Calculated properties

We ran HSEsol+SOC on orthorhombic InLu2Si2 [No. 71] (in the unit cell of Lu2AlSi2) and found that its computed E_g is 0.00 eV.
We ran HISS on Fe9Al2Ga [P-3m1] and found that its computed E_g is 0.00 eV.
We ran TASK on tetragonal Pd5Co3 [No. 123] and found that its computed E_g is 0.00 eV.
When trigonal Mn6CN2 [No. 162] is calculated with SOGGA, the computed E_g is 0.00 eV.
We ran TPSSh on Zr2Sn2S5Se3 [P3m1] (at 2 GPa) and found that its computed E_g is 1.04 eV.
When orthorhombic CrBrI2 [No. 63] is calculated with PBEsol+DMFT (remark: not the ground state), the computed E_g is 1.23 eV.
We ran HSE12 on monoclinic Ni8Co4Fe [No. 12] (pressurized to 2 GPa) and found that its computed E_g is 0.00 eV.
We ran evGW0@r2SCAN on tetragonal WLiNaO4 [No. 82] and found that its computed E_g is 7.79 eV.
We ran B3LYP on Pb3ZrTi2O9 [Pm] (+2.4% uniaxial strain along [001], other dimensions held) and found that its computed E_g is 3.79 eV.
When In2SnGeTe4 [P-1] (P2/m order) is calculated with r2SCAN, the computed E_g is 0.00 eV.
We ran PBEsol on orthorhombic Cu2Fe3Ir3 [No. 65] (biaxially strained by -3.6% in the (001) plane) and found that its computed E_g is 0.00 eV.
We ran r2SCAN on monoclinic ZnSnPb2S4 [No. 6] (pressurized to 2 GPa) and found that its computed E_g is 1.21 eV.
When cubic Cr2WNb [No. 225] is calculated with HISS, the computed E_g is 0.00 eV.
We ran PBEsol+SOC on Mn2Zn3Al3 [Pmmm] and found that its computed E_g is 0.00 eV.
When RbKC2 [Cc] is calculated with HSE06, the computed E_g is 4.73 eV.
When Nb2SbO7F [Cmmm] (-1.5% biaxial strain in the (001) plane) is calculated with PBEsol, the computed E_g is 1.60 eV.